Formula, Case, Functional, Remark, Result
amorphous Si3N4 with 4.3 NH2 and 4.3 NH per nm², "reaction N-H* + Ru(cymene)(chd) → N-Ru(cymene)(chd·H)* (Ru(cymene)(chd) = (1,3-cyclohexadiene)(p-cymene)ruthenium) at a full inhibitor layer of acetylacetone (enol) (bound by Hacac + NH2* → C5H7O2* + NH3; 3.4 per nm²), less one molecule per cell,, 1.16 nm² cell", rev-vdW-DF2//r2SCAN+rVV10, "not checked against measurements; a higher saddle may lie on the way; a spectator ligand has slipped on or left its metal; from a constrained structure, not a true saddle; its edge-sharing tetrahedra may be unusually reactive; one patch of a glass that a learned potential made; the slab has a lower form", "E_TS relative to the separated reactants 4.13 eV; ΔE_TS = E_TS(with inhibitor) − E_TS(without inhibitor), best site on each surface 3.44 eV"
amorphous SiO2 with 4.1 OH per nm², "reaction O-H* + MoO2Cl2 → O-MoO2Cl* + HCl at a full inhibitor layer of trimethoxy(phenyl)silane (bound by SiPh(OMe)3 + H* → SiC8H11O2* + CH4O; 2.1 per nm²), less one molecule per cell,, 1.45 nm² cell", r2SCAN+rVV10, not checked against measurements; one patch of a glass that a learned potential made; the reference layer relaxed to a lower form; the slab has a lower form, "E_TS relative to the separated reactants -0.17 eV; ΔE‡ (from the adsorbed state) 0.79 eV; reaction energy to the adsorbed products, relative to the separated reactants -0.44 eV; ΔE_r for non-interacting reactants going to non-interacting products -0.03 eV"
amorphous HfO2 surface with an OH density of 6.7 nm⁻², "reaction O-[C3H9Si]* + HfCl4 → O-HfCl3* + [C3H9Si]Cl at a full inhibitor layer of (dimethylamino)trimethylsilane (bound by SiMe3(NMe2) + H* → SiC3H9* + C2H7N; 2.5 per nm²), less one molecule per cell,, lateral cell area: 1.19 nm²", optB88-vdW//r2SCAN+rVV10, not checked against measurements; one patch of a glass that a learned potential made, "E_TS relative to the separated reactants -0.12 eV; ΔE‡ (from the adsorbed state) 2.25 eV; reaction energy to the adsorbed products, relative to the separated reactants -1.25 eV; ΔE_r for non-interacting reactants going to non-interacting products -0.41 eV"
pristine W(110), "reaction HfCp(NMe2)3 → Hf(C5H5)(NMe2)2* + NMe2* (HfCp(NMe2)3 = (cyclopentadienyl)tris(dimethylamido)hafnium) at a full inhibitor layer of trimethylamine (bound by NMe3 → C3H8N* + ½ H2; 3.4 per nm²), less one molecule per cell,, lateral cell area: 1.48 nm²", r2SCAN+rVV10, "not checked against measurements; from a constrained structure, not a true saddle; the inhibitors move aside, over an unknown barrier", "E_TS relative to the separated reactants 2.27 eV; ΔE‡ (from the adsorbed state) 3.35 eV; ΔE_TS = E_TS(with inhibitor) − E_TS(without inhibitor), best site on each surface 5.24 eV"
amorphous Al2O3 with 7.2 OH per nm², "reaction O-H* + MoO2Cl2 → O-MoO2Cl* + HCl at a full inhibitor layer of butylphosphonic acid (bound by BuPO3H2 + OH* → PC4H10O3* + H2O; 5.4 per nm²), less one molecule per cell,, 1.11 nm² cell", rev-vdW-DF2//r2SCAN+rVV10, not checked against measurements; a higher saddle may lie on the way; one patch of a glass that a learned potential made; the reference layer relaxed to a lower form; the slab has a lower form, E_TS relative to the separated reactants 0.08 eV; ΔE‡ (from the adsorbed state) 0.97 eV
pristine Ru(0001), "reaction [C2H3O2]* + MoCl5 → Cl* + [C2H3O2]MoCl4* at a full inhibitor layer of acetic acid (bound by AcOH → C2H3O2* + ½ H2; 7.6 per nm²), lateral cell area: 1.57 nm²", r2SCAN+rVV10, not checked against measurements, "E_TS relative to the separated reactants 0.67 eV; reaction energy to the adsorbed products, relative to the separated reactants -0.23 eV"